[r2SCAN+SOC] V2O2(OH)3 (Cm): anisotropy constant K = 0.025 MJ/m³, magnetocrystalline anisotropy energy = 0.0067 meV per magnetic atom
[r2SCAN+rVV10] ZnAl4S7 (zinc aluminum sulfide) (Pmn2_1): Zn root mean square displacement (1D RMSD) at 298 K = 0.134 angstrom, Al root mean square displacement (1D RMSD) at 298 K = 0.101 angstrom, S root mean square displacement (1D RMSD) at 298 K = 0.113 angstrom
[r2SCAN+SOC] Fe-Ni-Ga compound FeNi12Ga3 (P4/mmm): iron orbital moment m_orb for S ∥ c = 0.050 μB, Fe orbital moment for magnetization along the a axis = 0.048 μB
[r2SCAN] Sr-In compound Sr2In17 (R-3m): energy above the ground-state hull = 40 meV/atom